Calculated properties

Crystal & Symmetry & Case & Method & Remark & Volume [Å³ per atom] \\
\hline
Ta$_{3}$Pd & Cmmm, orthorhombic & under an applied pressure of 8 GPa & GGA-PBEsol & - & 16.2 \\
SnGe2Si5 & Pmm2 & - & r²SCAN & - & 22.4 \\
Li$_{3}$SbSSe$_{3}$ & R3m, rhombohedral & - & r2SCAN0 & - & 30.9 \\
Fe$_{5}$Pt$_{6}$Pd & Cmmm, orthorhombic & - & EAM (force field) & - & 13.2 \\
neon (Ne) & Im$\bar{3}$m, cubic & biaxially strained by +1% in the (001) plane & rVV10 & doubtful: two programs disagree under rVV10 & 16.9 \\
Ba10N4SeS3 & P1 & - & HSE & - & 31.0 \\
Sc$_{3}$Ru$_{2}$Ga & P4/mmm, tetragonal & biaxially strained by -1% in the (001) plane & r2SCAN+D3(BJ)-ATM & - & 16.8 \\
AuSnCo$_{6}$In$_{4}$ & P3m1, trigonal & - & MACE-MPA-0 (machine-learned potential) & - & 16.6 \\